According to DFT-PBEsol, TlCuSe2 (I-42d) has a wavenumber of the lowest-lying optical phonon at the Brillouin zone centre (negative if imaginary) of 44.43 1/cm. According to PET-MAD-S 1.6 (machine-learned potential), AlNb (P4/nmm) has a volume per atom of 17.4 Å³/atom. According to r2SCAN+D3(BJ), HgZn2AsI3 (Pm) has a direction-averaged hole mass m_h (harmonic mean) of 0.352 m0. According to DFT-r2SCAN, α-zinc pyrovanadate (applied [010]–[100] shear of +2.25%) has a nearest-neighbor distance averaged over all atoms of 1.741 Å, a shortest center-to-vertex distance in the Zn coordination polyhedron of 1.937 Å and a distance from Zn to its farthest first-shell neighbor of 2.101 Å. According to HISS, Sn3Pd2 (P-3m1) has a volume per atom of 21.1 Å³/atom. According to r2SCAN+rVV10, Mg5CaSe6 (C2/m) (-0.5% (100) biaxial strain) has a volume per atom of 21.1 Å³/atom. At the DFT (LDA) level, zinc metasilicate (Ibam) (remark: doubtful: it includes the strain energy of another functional's geometry) shows a formation energy from the elements of -2.52 eV atom⁻¹. In experiments on ZnSiO3 (phase not stated), the formation enthalpy is -1260 kJ/mol, or -2.612 eV/atom (298 K). At the SCAN level, FeLaCa2O6 (Fm-3m) (remark: not the ground state) shows a formation energy from the elements of -2.53 eV atom⁻¹. At the DFT-PBEsol level, HgNa2Se2 (I4/mmm) (+1.6% (001) biaxial strain) shows a strain energy E_s of 2.236 meV atom⁻¹ and an avg. in-plane stress (+ = tension) of 0.739 GPa. At the DFT-r2SCAN level, Ru2V (Immm) shows a cell parameter a of 2.710 Å, a unit-cell edge length b of 3.677 Å, a c lattice constant of 8.127 Å, a density ρ of 10.38 g/cm³, a nearest-neighbor distance averaged over all atoms of 2.644 Å and a shortest center-to-vertex distance in the Ru coordination polyhedron of 2.644 Å. At the DFT-r2SCAN level, AuAg2Pt3Ca3Sr3 (C2) shows a wavenumber of the lowest-lying optical phonon at the Brillouin zone centre (negative if imaginary) of 50.78 1/cm. According to PET-MAD-S 1.6 (machine-learned potential), Sn2CdPbTe3Se (Pmmm) has a Debye characteristic temperature from elastic data of 191.7 K.